First-principles data

* AlSc [Pm-3m, #221], Cl substituting for Al in an off-center position: r2SCAN + defect scattering theory (remark: not checked against measurements) Δρ0/c in the dilute limit 22.3 μΩ cm per at.%
* NiAl (nickel monoaluminide) [Pm-3m, #221], niobium dopant on an aluminum site: LAK + defect scattering theory (remark: not checked against measurements) Δρ0/c in the dilute limit 10.4 μΩ cm per at.%
* CuAl2 (copper dialuminide) [I4/mcm, #140], Ar substituting for Cu in an off-center position: RPBE + defect scattering theory (remark: not checked against measurements; a host atom left its site as it relaxed) direction-averaged residual resistivity per atomic percent in the dilute limit 12.1 μΩ cm per at.%
* Rh2Si [Pnma, #62], O substituting for Rh in an off-center position, the 4c Rh site whose nearest neighbor is Si at 2.47 Å: r2SCAN + defect scattering theory (remark: not checked against measurements; another form has nearly the same energy) direction-averaged residual resistivity per atomic percent in the dilute limit 46.9 μΩ cm per at.%, Δρ0,a/c in the dilute limit 49.8 μΩ cm per at.%, Δρ0,b/c in the dilute limit 52.6 μΩ cm per at.%, dilute-limit defect resistivity per at.% for current along c 38.4 μΩ cm per at.%
* Ti5Si3 [P63/mcm], N on Si's site: LAK + defect scattering theory (remark: not checked against measurements; only the initial slope, as a whole at.% may add far less) direction-averaged residual resistivity per atomic percent in the dilute limit 29.0 μΩ cm per at.%
* Zr2Si [I4/mcm], interstitial Zr: LAK + defect scattering theory (remark: not checked against measurements) direction-averaged residual resistivity per atomic percent in the dilute limit 57.6 μΩ cm per at.%
* CoSi2 [Fm-3m], Al on Si's site: PBEsol + defect scattering theory (remark: not checked against measurements) Δρ0/c in the dilute limit 1.10 μΩ cm per at.%
* Ag (elemental silver) [Fm-3m, #225], silver vacancy: LAK + defect scattering theory Δρ0/c in the dilute limit 1.65 μΩ cm per at.%